Within r2SCAN+rVV10, Sr(C5Me5)2 adsorbed on bare Cu(111) (molecular adsorption, coverage 0.67 nm⁻²) is found to have a shortest bond from adsorbate C to surface Cu of 2.54 Å, a largest change in Sr-C bond length on adsorption of -0.070 Å, a largest change in C-H bond length on adsorption of 0.023 Å and a largest change in C-C bond length on adsorption of 0.017 Å.